Computed values

crystal, symmetry, method, result
Sr₈PdPt₂, "C2/m, no. 12", r2SCAN meta-GGA, Sr-4d N(EF) per eV per Sr atom 0.48; Pd-4d N(EF) per eV per Pd atom 0.039; Pt-5d N(EF) per eV per Pt atom 0.065
SrPt₂Zn₂, "I4/mmm, no. 139", r2SCAN meta-GGA, Sr-4d N(EF) per eV per Sr atom 0.29; Pt-5d N(EF) per eV per Pt atom 0.23; Zn-3d N(EF) per eV per Zn atom 0.008
Co2Pd6Cu, P-6m2, r2SCAN meta-GGA, Co-3d N(EF) per eV per Co atom 1.27; Pd-4d N(EF) per eV per Pd atom 0.65; Cu-3d N(EF) per eV per Cu atom 0.16
MoRh₂Ir, "Ama2, no. 40", r2SCAN meta-GGA, Mo-4d N(EF) per eV per Mo atom 0.70; Rh-4d N(EF) per eV per Rh atom 0.73; Ir-5d N(EF) per eV per Ir atom 0.58
Pd₅CuAu₄, "P4/mmm, no. 123", r2SCAN meta-GGA, Pd-4d N(EF) per eV per Pd atom 0.61; Cu-3d N(EF) per eV per Cu atom 0.30; Au-5d N(EF) per eV per Au atom 0.13
ScZrMnSi2, C2/m, r2SCAN meta-GGA, Sc-3d N(EF) per eV per Sc atom 0.42; Zr-4d N(EF) per eV per Zr atom 0.65; Mn-3d N(EF) per eV per Mn atom 0.48; Si-3p N(EF) per eV per Si atom 0.086
La₂Pt₃GaAl₄, "P4̄m2, no. 115", r2SCAN meta-GGA, La-5d N(EF) per eV per La atom 0.98; La-4f N(EF) per eV per La atom 0.095; Pt-5d N(EF) per eV per Pt atom 0.27; Ga-4s N(EF) per eV per Ga atom 0.042; Ga-4p N(EF) per eV per Ga atom 0.26; Al-3p N(EF) per eV per Al atom 0.58
NbFe₉Al₂, "P4/mmm, no. 123", r2SCAN meta-GGA, Nb-4d N(EF) per eV per Nb atom 0.34; Fe-3d N(EF) per eV per Fe atom 0.38; Al-3p N(EF) per eV per Al atom 0.28